DFT results

HSE06 on r²SCAN geometries predicts that a Ga atom (with a share of the trapped electrons; neighbours O at 1.90, 1.92 and 1.96 Å; nearest metal In at 2.70 Å; 2.69 Å from the defect) at interstitial H (charge -1; as a hydroxyl; nearest metals Zn at 2.4 Å, Zn at 2.4 Å, Ga at 2.7 Å, In at 3.0 Å and Zn at 3.4 Å) in amorphous InGaZnO4 of low density (5.24 g/cm³) (remark: such values missed their lab check; a learned potential made the glass; metals trap two of the electrons, and in HSE06 such forms are almost never as stable as charge +1; includes a lasting rearrangement of the glass) has a ⁷¹Ga quadrupole coupling C_Q (eQV_zz/h) of 18.3 MHz and an EFG asymmetry parameter η of 0.77.